DFT results

crystal; system; method; d(Ti–N) for the bond to the leaving group [angstrom]; imaginary frequency magnitude [cm^-1]; d(Ti–O) of the forming bond [angstrom]; angle of the bond being formed to the leaving-group bond [°]
the first transition state in the aqueous cleavage of the Ti-N bond of TiF3-NH2 (a cluster model of the oxidised surface of a nitride of Ti) by HO2⁻ (keeping its O-O bond); "3 further explicit waters, etchant at 1 mol/L, a path on which the metal first binds the new group; at this point: Ti-O forms"; B3LYP-D4/C-PCM; 2.234; 102; 2.827; 92